[HSE06+D3] BiSb₅SeTe₈ (Cm, no. 8), freestanding sheet, 1 layer: cleaving energy = 0.25 J/m²
[HSE06] WAlO₄ (C2/m, no. 12), Au_W center, 1 in 6 (remark: doubtful): calculated largest gap near E_F = 1.647 eV
[SCAN+rVV10] Sc4TiIr5 (P4/mmm), (101) surface, 12.2 Å film: mean density of states in a window of roughly ±0.2 eV centred on E_F = 0.492 states/eV per atom
[HSE06+D3(BJ)] PdSnS₄ (C2/m, no. 12): calculated largest gap near E_F = 1.114 eV, calculated ε(lowest unoccupied) − ε(highest occupied) = 1.114 eV
[r²SCAN+SOC] KNaCuAs (P2₁/m, no. 11), Zn_Cu center, 1 in 8 (remark: doubtful: it includes the strain energy of another functional's geometry): substitution energy E_sub = 0.53 eV
[HSE06] YPt6Ga (P4/mmm), neutral Pt vacancy (next to 2 Ga, 8 Pt and 2 Y), 32-atom cell, from the pure elements (remark: doubtful: it includes the strain energy of another functional's geometry): formation enthalpy = 1.51 eV
[HISS] TiRuGe (Pnma, no. 62), As_Ge center, 1 in 8: mean density of states in a window of roughly ±0.4 eV centred on E_F = 0.257 states/eV per atom
[vdW-DF3-opt2] Hf₂RuRh (P4/mmm, no. 123), (110) facet, 9.1 Å film: calculated band gap = 0.00 eV
[r2SCAN] YTaN₂O (Pmc2₁, no. 26), (010) facet, 10.9 Å film: ionisation energy = 5.10 eV
[HSE03] HfZr₄N (P1̄, no. 2), (110) facet, 11.1 Å film (remark: doubtful: it includes the strain energy of another functional's geometry): surface energy σ = 1.92 J/m²
[PET-OMat-S (machine-learned potential)] Li4Ba2Cd4Si3Ge (Cm): average volume per atom = 22.8 A^3/atom
[HISS] 1T-VBr₂ (remark: not the ground state): total magnetic moment per atom = 1.00 μB per atom
[r²SCAN+D3(BJ)] MgSb2F8 (C2/m): average volume per atom = 14.1 A^3/atom
[r2SCAN] Co₃Si (Cmcm, no. 63), (010) facet, 7.3 Å film: mean density of states in a window of roughly ±0.2 eV centred on E_F = 0.723 states/eV per atom, spin polarization around the Fermi energy = -52.74 %, maximum local spin moment = 1.949 μ_B
[EAM (force field)] Co2PtNi8 (C2/m): average volume per atom = 11.1 A^3/atom
[PBEsol] CsLaS₂ (R3̄m, no. 166): calculated band gap = 2.34 eV